Computed values

r2SCAN meta-GGA gives the scheelite-type lithium yttrium molybdate(123) surface [I-4, No. 82] (remark: perhaps lowered by a distortion) a surface energy per unit area of 0.65 J/m².
r2SCAN meta-GGA predicts that the Pd<sub>2</sub>Sr<sub>3</sub>P<sub>3</sub>(010) surface [Cmcm, No. 63] has a surface energy per unit area of 0.71 J/m².
r2SCAN meta-GGA gives the ZrHfC(100) surface [C2/m, No. 12] a surface energy per unit area of 1.72 J/m².
r2SCAN meta-GGA gives the (11-21) surface of YPd2Al3 [P6/mmm] a surface energy per unit area of 1.59 J/m².